DFT results

monoclinic ZrO2 in P21/c, Y on Zr's site next to interstitial H, charge +1, spin 1/2, about C1 symmetry, nucleus: O with 2 Zr at 2.03 to 2.10 Å and 1 Y at 2.16 Å, 2.74 Å from the atom with the most spin; DFT-HSE06 (remark: a lower, rearranged state exists); principal ¹⁷O hyperfine value (smallest in size): 0.07 MHz; principal ¹⁷O hyperfine value (middle in size): 0.22 MHz; principal ¹⁷O hyperfine value (largest in size): -7.32 MHz; core-polarization part of the isotropic ¹⁷O hyperfine coupling: 1.87 MHz
H_i near a-SiO2 on β-Ga2O3(-201), 5.2 Å into the β-Ga2O3 from interface 2, bonded to 1 O at charge +1, bonded to 2 Ga at charge -1; TASK (remark: one site in one model; its depth differs with its charge; the same calculation in HSE06 missed its lab check); transition level above valence band of β-Ga2O3 (+1/-1): 3.31 eV